Computed values

Compound  Case  Method  Remark  Result
V_O–2H complex near the interface of a-SiO$_2$ on a-InGaZnO$_4$  2.2 Å into the amorphous InGaZnO4 from interface 1  r2SCAN meta-GGA  one site in one model; one charge is only metastable; the glass itself may hold the carrier; the passivant doesn't stay bonded at the defect; includes a wider rearrangement of the stack; an unsure charge correction; the same calculation in HSE06 missed its lab check  transition level above valence band of amorphous InGaZnO4 (+4/+2) 1.97 eV
oxygen vacancy near the a-Al$_2$O$_3$/a-InGaZnO$_4$ interface  1.4 Å into the amorphous Al2O3 from interface 2  r2SCAN meta-GGA  one site in one model; one charge is only metastable; a nearby site is lower; a lower state of another sort isn't counted; a lower structure may be missing; the same calculation in HSE06 missed its lab check  transition level above valence band of amorphous InGaZnO4 (+2/+1) 3.53 eV; transition level above valence band of amorphous InGaZnO4 (+2/0) 2.63 eV